Calculated properties

crystal & symmetry & case & theory & result \\
\hline
KCaBr$_3$(11$\bar{2}$0) surface & No. 148 & thickness t = 7.6 Å & HSE & surface energy 0.18 J m-2 \\
CsCl-type IrAl & - & - & SG4 & density of states within about 0.4 eV of the Fermi energy 0.355 states/eV per atom \\
IrSn2 & Fm-3m & - & vdW-DF3-opt2 & density of states within about 0.4 eV of the Fermi energy 0.461 states/eV per atom \\
ZrGeO4 & C2/c & - & r²SCAN & unit cell dimension a 6.897 Å; b-axis length 10.59 Å; c-axis lattice parameter 4.878 Å \\
Co3Al4 & R-3m & (0001) surface, 6.4 Å film & HSE & calculated VBM–CBM gap 0.00 eV \\
NbMo4 & I4/m & (100) surface, 10.6 Å film & GGA-PBEsol & surface energy 3.39 J m-2 \\
wurtzite-derived ZnTiN$_2$(010) surface & - & thickness t = 16.2 Å & GGA-PBEsol & E$_{vac}$ − E$_{VBM}$ 4.53 eV \\
Ga$_2$Se$_2$Te & No. 109 & germanium-on-selenium substitution ($\mathrm{Ge_{Se}}$), 1 of 16 replaced & PBEsol0 & calculated widest DOS gap near the Fermi level E$_F$ 3.070 eV; calculated ε(lowest unoccupied) − ε(highest occupied) 3.070 eV \\